First-principles data

With HSE06, we obtain for Ti on Hf's site next to a vacancy of O in HfO2 (Pca21) (charge -2, spin 1, on the O site with 4 Hf at a mean 2.18 Å, about C1 symmetry, nucleus: Ti with 6 O at 2.19 to 2.36 Å, part of the defect and with the most spin) (remark: transition-metal guests' couplings missed their lab check; much of the isotropic part may be the PAW potential's error; the electron may be partly the host's own; the orbital term is left out, and may be large) an isotropic part of the ⁴⁷Ti hyperfine tensor of 32.8 MHz.